DFT results

amorphous InGaZnO4 (cooled at 270 K/ps), H atom (neighbours Zn at 1.65 Å (which has 3 O), Ga at 1.80 Å (4 O); nearest O at 2.48 and 2.53 Å) at an O vacancy holding one H (charge +1; as H on metal; the missing O was bonded to 1 In and 2 Zn; nearest metals Zn at 1.8 Å, In at 2.2 Å, Zn at 2.3 Å, In at 2.8 Å and Ga at 3.1 Å) by LAK on r2SCAN geometries (remark: such values missed their lab check, which had only other elements; a learned potential made the glass; includes a lasting rearrangement of the glass) → quadrupole coupling C_Q of ²H 0.072 MHz, field-gradient asymmetry η 0.15